Simulation summary

compound & space group & case & theory & result \\
\hline
TcVPb$_2$O$_6$ & P4/nbm, no. 125 & transition: Néel & r2SCAN+U fit to orders & T_N^MF (total-energy mapping) 1338 K; Weiss temperature θ from a fit to spin-configuration energies -1270 K \\
InScCdS$_4$ & Imma, no. 74 & - & DFT-r2SCAN & net spin moment 0.00 μ_B/atom \\
Pb$_3$Cs$_5$F$_{15}$ & P6$_3$mc, no. 186 & - & r2SCAN+rVV10 & ρ 5.60 g/cc; signed distance to the hull of all other phases (positive above) 35 meV per atom; cohesive energy per atom 3.83 eV per atom \\
Y$_2$Ca$_2$S$_5$ & Amm2, no. 38 & - & r2SCAN+rVV10 & computed electronic band gap 0.85 eV \\
SrIF & P4/nmm, no. 129 & - & r2SCAN+rVV10 & K$_0$ 25 GPa \\
Cs$_4$BS$_2$I$_3$ & P$\bar{6}$2m, no. 189 & - & DFT-r2SCAN & ΔE$_f$ -1.46 eV per atom \\
ScSmSb & I4/mmm, no. 139 & - & DFT-PBE & ρ 6.54 g/cc; signed distance to the hull of all other phases (positive above) 17 meV per atom; DOS at the Fermi level 1.21 per eV per atom \\
Laves phase Cu$_3$Mg$_2$Si & - & - & DFT-r2SCAN & ρ 5.30 g/cc; cohesive energy per atom 3.54 eV per atom; DOS at the Fermi level 0.205 per eV per atom \\
CuCo$_4$Zr & F$\bar{4}$3m, no. 216 & - & DFT-r2SCAN & maximum local magnetic moment 1.72 μ_B; magnetization 0.86 T; absolute DOS spin polarization at E$_F$ 58 %; FM stabilisation energy against the most favourable competing order 71 meV per magnetic atom \\
InCo$_2$Sc & Fm$\bar{3}$m, no. 225 & - & DFT-PBE & ρ 7.71 g/cc; signed distance to the hull of all other phases (positive above) 54 meV per atom; cohesive energy per atom 4.35 eV per atom; DOS at the Fermi level 0.26 per eV per atom \\
Co$_2$Tl$_6$Cl$_{11}$ & P1, no. 1 & - & r2SCAN+U & atomic volume 28.4 Å³ per atom \\
V2SiO6 & Fdd2 & - & r2SCAN+U & ρ 3.86 g/cc; signed distance to the hull of all other phases (positive above) 96 meV per atom \\
CdLi$_2$SiO$_4$ & I$\bar{4}$2m, no. 121 & - & DFT-r2SCAN & ρ 4.23 g/cc; signed distance to the hull of all other phases (positive above) 13 meV per atom; cohesive energy per atom 4.91 eV per atom \\
VMgO$_2$ & P$\bar{1}$, no. 2 & nonmagnetic calculation & DFT-r2SCAN & atomic volume 9.0 Å³ per atom \\
HgAgCsTe$_2$ & Cmme, no. 67 & - & r2SCAN+rVV10 & atomic volume 36.0 Å³ per atom \\
Nd$_4$Ge$_2$SeS & I$\bar{4}$m2, no. 119 & - & r2SCAN+rVV10 & ρ 6.50 g/cc; signed distance to the hull of all other phases (positive above) 0 meV per atom; DOS at the Fermi level 0.17 per eV per atom \\
MnNa$_2$B$_2$O$_5$ & Aea2, no. 41 & - & DFT-PBE & maximum local magnetic moment 3.87 μ_B; magnetization 0.00 T; FM stabilisation energy against the most favourable competing order -9 meV per magnetic atom \\
CoNiBaO$_4$ & R$\bar{3}$, no. 148 & - & r2SCAN+U & atomic volume 14.9 Å³ per atom \\
Li5GaPb & R3m & - & DFT-r2SCAN & atomic volume 17.3 Å³ per atom \\
CsV(CO3)2 & R-3 & - & DFT-r2SCAN & net spin moment 0.00 μ_B/atom \\
Au$_3$Rb$_5$S$_4$ & C2, no. 5 & - & DFT-PBEsol & ΔE$_f$ -0.81 eV per atom \\
Li$_4$RbF$_5$ & F$\bar{4}$3m, no. 216 & - & DFT-HSE06 & atomic volume 13.1 Å³ per atom \\
LiAlS$_2$O$_8$ & P$\bar{4}$, no. 81 & - & DFT-HSE06 & computed minimum direct band gap 7.73 eV; ρ 2.04 g/cc; signed distance to the hull of all other phases (positive above) 36 meV per atom \\
Cs$_2$P$_4$O$_{11}$ & P1, no. 1 & - & DFT-r2SCAN & electronic contribution to the dielectric constant from r2SCAN 2.23 \\